Simulation summary

With r²SCAN+rVV10, we obtain for Au<sub>7</sub>F<sub>48</sub>HgSb<sub>7</sub>Tc in No. 1 a bulk modulus of 23 GPa.
Calculations on GaO<sub>4</sub>P in No. 82 with a search for surface states (r²SCAN) (remark: may differ on a face or cut of like energy) yield a calculated part of the gap that surface states fill of 1.68 eV, a calculated reach of filled surface states into the gap of 1.36 eV and a calculated reach of empty surface states into the gap of 0.31 eV.
With DFT (r2SCAN), we obtain for K8Na7RuC16 in Pm (remark: the magnetic order is undecided) a magnetic moment of 0.1 μB/atom.
With DFT (r2SCAN), we obtain for the Mg<sub>3</sub>Ni<sub>4</sub>P<sub>4</sub> (001) surface in No. 71 (spin polarisation off) a surface energy of 1.0 J/m2.